Computed values

Task: estimate the DFT-PBEsol result for MgPbSSe in R3m, rhombohedral.
Answer: bulk elastic modulus 63 GPa

Q: What does MACE-MPA-0 (machine-learned potential) give for Au2InSn in R3m?
A: The bulk elastic modulus is 53 GPa.

Q: What does Stillinger-Weber (force field) give for HgZn$_{3}$S$_{2}$Se$_{2}$ in R3m, rhombohedral?
A: The bulk elastic modulus is 74 GPa.

Task: estimate the MACE-MPA-0 (machine-learned potential) result for PtAgNi$_{2}$Al$_{4}$ in Amm2, orthorhombic.
Answer: bulk elastic modulus 146 GPa

Task: estimate the SevenNet-l3i5 (machine-learned potential) result for Cu$_{3}$Pt$_{2}$Ni in P3m1, trigonal.
Answer: bulk elastic modulus 215 GPa

Q: What does optB86b-vdW give for KNaAl$_{2}$Ge$_{2}$ in P4mm, tetragonal?
A: The bulk elastic modulus is 29 GPa.

Task: estimate the PET-OMat-S (machine-learned potential) result for Sc2PdRh in P4/mmm.
Answer: bulk elastic modulus 122 GPa

Q: What does DFT (r2SCAN) give for Ni$_{5}$Al$_{6}$ in Immm, orthorhombic?
A: The bulk elastic modulus is 158 GPa.

Q: What does SevenNet-0+D3(BJ) (machine-learned potential) give for SrLa$_{2}$Se$_{2}$F$_{4}$ in I4/mmm, tetragonal (at the lattice parameters of SrLa$_{2}$S$_{2}$F$_{4}$)?
A: The bulk elastic modulus is 96 GPa.

Task: estimate the DFT (r2SCAN) result for Ca4NiSe6 in R-3c.
Answer: bulk elastic modulus 33 GPa

Task: estimate the PET-MAD-S 1.6 (machine-learned potential) result for CsRbMgPb in Ama2, orthorhombic.
Answer: bulk elastic modulus 9 GPa

Q: What does DFT (r2SCAN) give for AgPd$_{4}$Sn in F$\bar{4}$3m, cubic (at the lattice parameters of AgCu$_{4}$Sn)?
A: The bulk elastic modulus is 344 GPa.

Task: estimate the MACE-MPA-0 (machine-learned potential) result for MgPb$_{2}$SnTe$_{4}$ in P2/m, monoclinic.
Answer: bulk elastic modulus 39 GPa

Q: What does BEEF-vdW give for Ag4NpO5 in I4/m?
A: The bulk elastic modulus is 68 GPa.

Q: What does PET-MAD-S 1.6 (machine-learned potential) give for Mg3CdZn2Te6 in Cm?
A: The bulk elastic modulus is 39 GPa.

Q: What does SG4 give for Mg$_{2}$Be$_{4}$Se$_{3}$Te$_{3}$ in P3m1, trigonal?
A: The bulk elastic modulus is 56 GPa.

Q: What does MACE-MPA-0 (machine-learned potential) give for Ca$_{2}$Sc$_{3}$S$_{6}$ in C2/m, monoclinic?
A: The bulk elastic modulus is 59 GPa.

Q: What does DFT-PBEsol give for HfAgCuAl in F$\bar{4}$3m, cubic?
A: The bulk elastic modulus is 141 GPa.

Task: estimate the MACE-MPA-0 (machine-learned potential) result for Be$_{2}$Zn$_{3}$SSe$_{4}$ in R3m, rhombohedral.
Answer: bulk elastic modulus 65 GPa

Task: estimate the DFT (r2SCAN) result for Ti6VCrMn8 in I4/mmm.
Answer: bulk elastic modulus 212 GPa

Task: estimate the DFT-PBEsol result for MgCdSTe in R3m.
Answer: bulk elastic modulus 46 GPa

Task: estimate the EAM (force field) result for Ag$_{3}$Cu$_{7}$ in C2/m, monoclinic.
Answer: bulk elastic modulus 110 GPa

Q: What does DFT (r2SCAN) give for LiNdSe$_{2}$ in R$\bar{3}$m, rhombohedral?
A: The bulk elastic modulus is 39 GPa.

Q: What does MACE-MPA-0 (machine-learned potential) give for AgPSe in Pnma, orthorhombic?
A: The bulk elastic modulus is 43 GPa.

Task: estimate the DFT-PBEsol result for AuMnS$_{2}$ in P2/c, monoclinic.
Answer: bulk elastic modulus 110 GPa

Task: estimate the DFT (r2SCAN) result for Sr2MgPb3 in Cm.
Answer: bulk elastic modulus 33 GPa

Task: estimate the MACE-MPA-0 (machine-learned potential) result for CoPtNiSi6 in P3m1, #156.
Answer: bulk elastic modulus 162 GPa

Q: What does MACE-MPA-0 (machine-learned potential) give for NiCo6Al in P4/mmm?
A: The bulk elastic modulus is 187 GPa.

Task: estimate the DFT-PBEsol result for PuPt2 in Fd-3m.
Answer: bulk elastic modulus 187 GPa

Q: What does DFT-PBEsol give for Pd$_{6}$NiBi in P4/mmm, tetragonal?
A: The bulk elastic modulus is 173 GPa.

Task: estimate the DFT (r2SCAN) result for Cr$_{2}$Fe$_{2}$PtNi$_{3}$ in I4mm, tetragonal (remark: doubtful: it relaxed to a cell whose proportions differ from the given one's by over 8%).
Answer: bulk elastic modulus 179 GPa

Q: What does PET-OMat-S (machine-learned potential) give for MoCoSi in P4/nmm, tetragonal?
A: The bulk elastic modulus is 232 GPa.